Simulation summary

With r2SCAN+D3(BJ), we obtain for a two-dimensional structure of MgCaP2Se6 (R3) (2-layer slab) a cleavage energy of 0.28 J/m2.

Calculations on a two-dimensional structure of ZrSSe (P2/m) (4-layer slab) with rVV10 yield a cleavage energy of 0.40 J/m2.

With rVV10, we obtain for a two-dimensional structure of MnS2 (P-3m1) (2-layer slab) a cleavage energy of 0.46 J/m2.

Calculations on a two-dimensional structure of MoWSe2Te2 (C2/m) (2-layer slab) with SevenNet-l3i5+D3(BJ) (machine-learned potential) yield a cleavage energy of 0.69 J/m2.

Calculations on a two-dimensional structure of TiS2I2 (P-1) (2-layer slab) with rVV10 yield a cleavage energy of 0.31 J/m2.

With LDA, we obtain for a two-dimensional structure of AsP (P3m1) (1L nanosheet) a cleavage energy of 0.27 J/m2.

Calculations on a two-dimensional structure of Th2S2SeH2 (R-3m) (2-layer slab) with PET-OMat-S+D3(BJ) (machine-learned potential) yield a cleavage energy of 0.36 J/m2.

Calculations on a two-dimensional structure of VMg2I6 (P-31m) (2-layer slab) with rVV10 yield a cleavage energy of 0.28 J/m2.

With r2SCAN+D3(BJ), we obtain for a two-dimensional structure of TiGeTe4 (Cmc2_1) (1L nanosheet) a cleavage energy of 0.42 J/m2.

Calculations on a two-dimensional structure of Li2SeI6 (R-3) (1L nanosheet) with HSE06+D3 yield a cleavage energy of 0.14 J/m2.

With rVV10, we obtain for a sheet of Hf2TiSe2Te4 (C2/m) (1 layer) a cleavage energy of 0.39 J/m2.

Calculations on a two-dimensional structure of MgS2C2O6F6 (R-3) (2-layer slab) with r2SCAN+D3(BJ) yield a cleavage energy of 0.12 J/m2.

With r2SCAN+rVV10, we obtain for a sheet of GeTe (P3m1) (1 layer) a cleavage energy of 0.28 J/m2.

With r2SCAN+D3(BJ), we obtain for a two-dimensional structure of LaTe2S (Cmcm) (1L nanosheet) (remark: doubtful) a cleavage energy of 0.52 J/m2.

Calculations on a two-dimensional structure of HfTeSe4 (C2/m) (3-layer slab) with optB88-vdW yield a cleavage energy of 0.38 J/m2.

Calculations on a two-dimensional structure of MoFeO4Cl (P4/nmm) (2-layer slab) with optB88-vdW (remark: not the ground state) yield a cleavage energy of 0.59 J/m2.

Calculations on a two-dimensional structure of ε-InSe (1L nanosheet) with CHGNet 0.3.0+D3(BJ) (machine-learned potential) yield a cleavage energy of 0.37 J/m2.

With HSE06+D3, we obtain for a two-dimensional structure of Al2B4N5P (R3) (1L nanosheet) a cleavage energy of 0.36 J/m2.

With LDA, we obtain for a sheet of Si2Se (Cmcm) (3 layers) a cleavage energy of 0.22 J/m2.

Calculations on a two-dimensional structure of Sn4TeS7 (P3m1) (1L nanosheet) with HSE06+D3 yield a cleavage energy of 0.20 J/m2.

With rVV10, we obtain for a sheet of Cu2HfSe3 (P21/m) (2 layers) a cleavage energy of 0.42 J/m2.

With rVV10, we obtain for a sheet of VSn2S2Se4 (Cm) (1 layer) a cleavage energy of 0.39 J/m2.

Calculations on a two-dimensional structure of Po2Bi2S (R-3m) (2-layer slab) with PET-MAD-S 1.6+D3(BJ) (machine-learned potential) yield a cleavage energy of 0.38 J/m2.

Calculations on a two-dimensional structure of Ga2SeS (R3m) (3-layer slab) with r2SCAN+D3(BJ) yield a cleavage energy of 0.28 J/m2.

With r2SCAN+D3(BJ), we obtain for a two-dimensional structure of VMoS4 (Cm) (1L nanosheet) a cleavage energy of 0.51 J/m2.

Calculations on a two-dimensional structure of HfSTe (P2/m) (2-layer slab) with r2SCAN+rVV10 yield a cleavage energy of 0.32 J/m2.

With PET-OMat-S+D3(BJ) (machine-learned potential), we obtain for a two-dimensional structure of TeAsCl (P6_3mc) (3-layer slab) a cleavage energy of 0.46 J/m2.

Calculations on a two-dimensional structure of MoTe2 (P2_1/m) (1L nanosheet) with r2SCAN+D3(BJ) yield a cleavage energy of 0.41 J/m2.

With HSE06+D3, we obtain for a two-dimensional structure of HgBr2 (P-3m1) (4-layer slab) a cleavage energy of 0.16 J/m2.

With r2SCAN+D3(BJ), we obtain for a two-dimensional structure of SnP2O6F2 (P-3) (2-layer slab) a cleavage energy of 0.21 J/m2.

Calculations on a two-dimensional structure of CuP2BiSe6 (R-3) (1L nanosheet) with r2SCAN+D3(BJ) yield a cleavage energy of 0.30 J/m2.

With rVV10, we obtain for a two-dimensional structure of MnMg2I6 (P-31m) (2-layer slab) a cleavage energy of 0.28 J/m2.